First-principles data

1. BaCoRhGe2 (I-4m2): r2SCAN bulk modulus 66 GPa
2. monoclinic MoRb2O4: r2SCAN bulk modulus 29 GPa
3. Al3Co (#12): r2SCAN bulk modulus 131 GPa
4. CsGdMnSe3 (Cmcm): r²SCAN+rVV10 bulk modulus 27 GPa
5. Zr3Ir2PdZnIn2 (Amm2): r2SCAN bulk modulus 147 GPa
6. Cs2CoSiO4 (Cmc21): r²SCAN+U bulk modulus 39 GPa
7. La2AuAl7 (P4mm): r2SCAN bulk modulus 82 GPa
8. Y4GeTeS2 (#10): r2SCAN bulk modulus 78 GPa
9. La2TeF4 (#166): r2SCAN bulk modulus 91 GPa
10. V2O5 (Pbam): r2SCAN bulk modulus 36 GPa; vs experiment: V2O5 (Pmmn): bulk modulus = 50 GPa
11. CrPO4F (#2): r²SCAN+U bulk modulus 58 GPa
12. Al4V2Ta (#139): r2SCAN bulk modulus 138 GPa